rev-vdW-DF2 run on the reaction cyclo[C(C)CHCHCHCH]* → CHCHCHCHCC* on Rh(100) finished: breaking C–C bond length in the transition state = 1.96 Å, magnitude of the imaginary vibrational wavenumber at the saddle point, slab kept rigid = 399 1/cm, net Bader charge of the adsorbate at the transition state = -0.63 e, ZPVE correction to the forward barrier height = -0.05 eV